DFT results

Ga$_4$Al$_2$O$_9$ (P$\bar{3}$c1, No. 165); r2SCAN; electronic contribution to the dielectric constant from r2SCAN 3.66
ordered Ba$_{0.75}$Sr$_{0.25}$O(210) surface (Pm$\bar{3}$m, No. 221); r2SCAN; γ$_{surf}$ 0.63 J m-2